Simulation summary

compound, space group, case, theory, remark, result
"Mg-doped GaN (P63mc, 2.08% of Ga sites substituted, 9.2×10²⁰ cm⁻³)", -, "periodic neutral impurities, r2SCAN lattice of the undoped host, spin-orbit coupling neglected", LAK on r2SCAN geometries, not checked against measurements, εv − εF 0.120 eV; depth of the Fermi level below the CBM 2.849 eV
P21/c monoclinic phase of ZrO2 with Lu dopants on 12.5% of cation sites and Nb co-dopants on 12.5%, -, "relaxed lattice parameters and positions (zero stress), one Zr24Lu4Nb4O64 SQS, no configurational averaging", r2SCAN+rVV10, not checked against measurements, "shortest pseudocubic lattice parameter 5.120 Å; pseudocubic lattice parameter bpc, with apc ≤ bpc ≤ cpc 5.233 Å; longest pseudocubic lattice constant 5.278 Å"
P in place of one N atom 2.1 Å below the TiN(100) surface, -, -, r2SCAN+rVV10 on rescaled rev-vdW-DF2 geometries, the same calculation in rev-vdW-DF2 missed its lab check on pure metals, "substitution energy (P taken from gaseous PH3 minus 3/2 H2, N returned to gaseous NH3 minus 3/2 H2) 3.57 eV; ΔE_seg (this site minus the equivalent site at 4.3 Å depth) -0.08 eV"
Ru(0001) with one atom added on the surface, -, "reaction Ru* + Hhfac(g) → Ru(hfac)* + 0.5 H2(g) at the added Ru atom (originally bonded to 3 Ru), 1.57 nm² surface cell", rev-vdW-DF2//r2SCAN+rVV10, not checked against measurements; its electronic state is in doubt, ligand uptake energy (negative = exothermic) -1.68 eV
neutral Hf atom interacting with a neutral Bi atom in vacuum, -, "head-on approach along the lowest potential curve found, at the stated c.m. energy", scalar-relativistic r2SCAN, "not checked against measurements; lacks spin-orbit coupling, which matters here", internuclear separation at closest approach for E = 1 eV 2.108 Å; internuclear separation at closest approach for E = 3 eV 2.021 Å; internuclear separation at closest approach for E = 10 eV 1.838 Å; internuclear separation at closest approach for E = 30 eV 1.594 Å; internuclear separation at closest approach for E = 100 eV 1.295 Å
zinc-blende Si0.5Ge0.5, F-43m, "Y-on-Si substitution (YSi), alloy with ordered site occupancy, spin-only moment 1 μ_B at charge state 0, 0 μ_B at charge state -1", r²SCAN, "other motions may carry the capture; such barriers missed their lab check, and real ones can be far lower", "Marcus-theory energy barrier to electron capture, initial charge 0 0.22 eV"
RhAl, Pm-3m, "free-standing 1.33 nm diameter [111] nanowire, 54 atoms per repeat, as Al27Rh27", PBEsol on rescaled r2SCAN geometries, -, "electronic density of states at the Fermi energy, N(EF) 0.490 states/(eV atom)"
CH3CHO adsorbate on Co(0001), -, -, rev-vdW-DF2, -, "shortest C-Co distance (adsorbate C, surface Co) 1.99 Å; shortest O-Co distance (adsorbate O, surface Co) 2.01 Å; longest C–H bond in the adsorbed species 1.11 Å; d(C–C) in the adsorbate 1.50 Å; carbon–oxygen bond length in the adsorbate 1.38 Å"
neutral V atom interacting with a neutral Re atom in vacuum, -, "lowest-energy state found, with respect to the isolated atoms", scalar-relativistic LDA, "not checked against measurements; lacks spin-orbit coupling, which matters here", interatomic potential at 1.6 Å -4.483 eV; interatomic potential at 1.8 Å -6.413 eV
gaseous SiF(OSiH3), -, name: fluoro(siloxo)silicon, ωB97M-V//ωB97X-D3(BJ), not checked against measurements, first vertical ionization energy 10.34 eV; adiabatic ionisation potential (AIP) 9.54 eV; electron affinity E(optimized neutral) − E(optimized anion) 0.15 eV; anion vertical detachment energy 0.43 eV
F in place of one Ir atom 3.5 Å below the Si-terminated IrSi(011) surface, -, "axes b < a < c, F relaxes off the site", r2SCAN+rVV10 on rescaled rev-vdW-DF2 geometries, the same calculation in rev-vdW-DF2 missed its lab check on pure metals, "F-for-Ir substitutional energy with μ(F) = E(HF, gas) − ½E(H2, gas) and μ(Ir) = E(solid Ir) per atom 2.47 eV"
PF3 on Si-terminated NiSi2(111), -, -, rev-vdW-DF2, -, ΔE_ZPE upon adsorption 0.02 eV; Bader charge on the adsorbate (net) -0.11 e; ΔΦ (after minus before adsorption) at one adsorbate per 1.15 nm² 0.46 eV; highest adsorbate normal-mode frequency (harmonic approximation) 785 cm^-1
the gas-phase ion-pair formation e⁻ + GaMe2(Me-amd) → GaMe(Me-amd)⁺ + CH3⁻ + e⁻, -, "Me-amd: N,N'-dimethylacetamidinato", B2GP-PLYP-D3(BJ)//ωB97X-D3(BJ), not checked against measurements, thermochemical threshold Eth(0 K) 8.40 eV
[Sb(HO2)(OH)5]- (solvent: water), -, "octahedral, singlet, ligand bound by 1 O, protonated at O; ligand, in any protonation state: peroxide", B3LYP-D4/C-PCM with 12 explicit outer waters, -, mean coordination bond length ⟨Sb–O_lig⟩ 2.072 Å; mean antimony–oxygen distance for coordinated OH⁻ 2.015 Å; number of H-bonds donated by the solute to the outer waters 5; nHB accepted from outer-shell waters 7
Mg3Ir, P63cm, r2SCAN structure, r²SCAN, -, "ρλ along the a axis at constant λ 17.6 ×10⁻¹⁶ Ω m²; c-axis ρ₀λ figure of merit in the constant-mean-free-path approximation 16.1 ×10⁻¹⁶ Ω m²; ρ×λ figure of merit (constant mean free path, from the isotropic average of the conductivity tensor) 17.1 ×10⁻¹⁶ Ω m²"
amorphous SiO2 with 4.1 OH per nm², -, "MoO2Cl2 adsorbed on a full inhibitor layer of pyridine (bound by pyridine → pyridine*; 2.1 per nm²), less one molecule per cell,, 1.45 nm² cell", transition-state theory on ωB97M-V//r2SCAN+rVV10, not checked against measurements; one patch of a glass that a learned potential made; the slab has a lower form; with estimated vibrations, Arrhenius activation energy for molecular desorption (400 °C) 0.95 eV; base-10 logarithm of the rate constant for desorption of the intact molecule in s⁻¹ at 250 °C 8.1; base-10 logarithm of the rate constant for desorption of the intact molecule in s⁻¹ at 400 °C 10.2; base-10 logarithm of the rate constant for desorption of the intact molecule in s⁻¹ at 550 °C 11.5
tungstenite (tungsten disulfide), P63/mmc, Fe-on-W substitution (FeW), HSE, this method missed its lab check, highest stable charge state 0.00 e
an O vacancy near the interface of monoclinic HfO2(001) on amorphous SiO2, -, "0.6 Å into the amorphous SiO2 from interface 1, at a site bonded to 1 Hf + 1 Si", r²SCAN, one site in one model; one charge is only metastable; the same calculation in HSE06 missed its lab check, ε(0/-1) − E_VBM (monoclinic HfO2) 4.74 eV; ε(-1/-2) − E_VBM (monoclinic HfO2) 5.08 eV
gas-phase dissociation Si(NMe2)3(OEt) → Si(NMe2)2(OEt) + NMe2, -, -, ωB97M-V//ωB97X-D3(BJ), not checked against measurements, ΔE_diss(0 K) 4.38 eV
cyclo[CCHCHCHCH]* on Rh(211), -, -, optB88-vdW//rev-vdW-DF2, the same calculation in rev-vdW-DF2 missed its lab check, "E_f (vs. CH4(g), H2(g)) 4.32 eV"
(110) ZnF2 surface, -, "reaction Zn* + 2 F* + 2 pyridine(g) → Zn vacancy + ZnF2(py)2(g) (py = pyridine) at a top Zn atom (originally bonded to 5 F), 1.65 nm² surface cell", r2SCAN+rVV10, not checked against measurements, ΔE_rxn per atom removed (overall reaction) 1.84 eV
a-InGaZnO4 obtained at a quenching rate of 270 K ps⁻¹, -, "O atom (bonded to 1 In, 1 Ga and 1 Zn; 2.84 Å from the defect) at an O vacancy holding one H (charge -1; as H on metal; the missing O was bonded to 1 In, 1 Ga and 2 Zn; nearest metals Ga at 1.9 Å, Zn at 2.4 Å, Zn at 2.5 Å, In at 2.9 Å and Ga at 3.4 Å)", HSE06 on r2SCAN geometries, "such values missed their lab check; a learned potential made the glass; it may ionize in a larger cell; metals trap two of the electrons, and in HSE06 such forms are almost never as stable as charge +1", ¹⁷O C_Q 5.31 MHz
amorphous In-Ga-Zn oxide (In:Ga:Zn = 10:1:1), -, "In atom (bonded to 5 O; to 6 O without the defect; 2.63 Å from the defect) at an O vacancy (charge +2; the missing O was bonded to 3 In and 1 Zn; nearest metals In at 2.5 Å, In at 2.5 Å, In at 2.6 Å, Zn at 2.7 Å and In at 3.3 Å)", r²SCAN, "not checked against measurements; a learned potential made the glass; without the cell's charged background, about 0.2 eV higher per unit of positive charge; with the core hole its sign may differ", "In 1s binding energy shift in the initial-state approximation, relative to the In mean in the pristine film -0.34 eV; initial-state chemical shift of the In 1s XPS binding energy from the same atom's defect-free value 0.04 eV"
neutral Cl atom interacting with a neutral Rh atom in vacuum, -, "lowest-energy state found, with respect to the isolated atoms", scalar-relativistic MP2, not checked against measurements, interatomic potential at 0.3 Å 5437.3 eV; interatomic potential at 0.35 Å 3776.7 eV; interatomic potential at 0.4 Å 2628.6 eV; interatomic potential at 0.45 Å 1879.5 eV; interatomic potential at 0.5 Å 1381.7 eV; interatomic potential at 0.6 Å 794.0 eV
Mo interstitial in a-La2O3, -, "charge state +1, averaged over the lowest-energy site in each cell", r²SCAN, this method missed its lab check; a learned potential made the glass; charge or spin leaves the guest in some cells, nearest-neighbor distance of Mo 2.09 Å
4H-silicon carbide, -, "F-on-C substitution (FC), C(k) site, total magnetization 1 μ_B (q = +2) and 0 μ_B (q = +1)", DD-r2SCAN, "one charge is never the lowest (negative U); such barriers missed their lab check, and real ones can be far lower", Marcus activation energy for hole capture by the defect in charge state +1 0.02 eV
gas-phase dissociative electron attachment e⁻ + NHiPr → iPr⁻ + NH, -, parent molecule: isopropylaminyl radical, ωB97M-V//ωB97X-D3(BJ), not checked against measurements, thermochemical threshold Eth(0 K) 3.61 eV
tantalum nitride, P-6m2, "WC-type, (10-10)[0001] shear, other stress components relaxed", r²SCAN, -, Ta-N bond length (most elongated bond of this type) under a shear strain of 14% 2.483 Å; Ta-N bond length (most elongated bond of this type) under a shear strain of 15.4% 2.532 Å; Ta-N bond length (most elongated bond of this type) under a shear strain of 17.5% 2.601 Å; Ta-N bond length (most elongated bond of this type) under a shear strain of 21% 2.719 Å
clean (110)-oriented NiAl surface, -, "C atom (bonded to 3 H and N; one of 8 alike) of intact adsorbed Hf(NMe2)4, surface coverage 1.08 nm⁻²", PBEsol ΔSCF on r2SCAN+rVV10 geometries, not checked against measurements, C 1s core-level shift relative to C bonded to 3 H and N in gas-phase Hf(NMe2)4 (adsorbate-free surface's work function added) -0.71 eV
otherwise H-covered Si(110), -, "reaction SiCl4(g) → SiCl3* + Cl* (dissociative adsorption) at two top atoms that surface each other across a trough (bare Si and bare Si), 1.25 nm² cell", transition-state theory on rev-vdW-DF2//r2SCAN+rVV10, r2SCAN+rVV10 missed its lab check on barriers, log10 of the rate constant in s⁻¹ from the adsorbed state at 800 °C 10.7
gallium arsenide, F-43m, "V_As at the coherent (111) twin interface, rotation twin, q = +1, ΔE = E(defect at twin) − E(defect in bulk on the polar fault's lower-energy side)", PBEsol on rescaled r2SCAN geometries (VASP), not checked against measurements; uncertain by about 0.005 eV from the potential step across the fault, "site energy at 1.2 Å from the fault center toward the cation face (hexagonal stacking) -0.047 eV; E_site (cubic stacking, 2.1 Å from the fault midplane toward the anion face) -0.052 eV"
reaction AlH2(Cp)* → AlH2* + (Cp)* on Al/Sc-terminated Al3Sc(111), -, -, r2SCAN+rVV10//rev-vdW-DF2, this method puts whole depositions too far uphill, reaction energy with each species adsorbed separately -0.92 eV